Computed values

When the reaction MoCpN* → Mo(Cp)* + N* on Mo/N-terminated β-Mo2N(001) is calculated with rev-vdW-DF2, the Mo-N distance in the transition state (breaking bond) is 2.81 Å, the magnitude of the transition state's imaginary frequency (rigid slab) is 150 cm-1, the net Bader charge on the adsorbate in the transition state is -0.79 e and the zero-point correction to the forward barrier is 0.01 eV.